{"compound": "α-cristobalite SiO2(101) with 4.9 single silanols per nm²", "system": "etch step (*O)2SiF2 + CF4(g) → (*O)SiF3 + *OCF3 (CF4 breaking the Si-O back bond; once the site has reacted with 1 HF), 1.63 nm² cell", "method": "HSE06-D3(BJ)//r2SCAN+rVV10 with a ωB97M-V cluster correction", "remark": "not checked against measurements", "adsorption energy E_ads before reaction (negative = exothermic) [eV]": -0.18, "reaction energy from separated reactants to product [eV]": 0.32}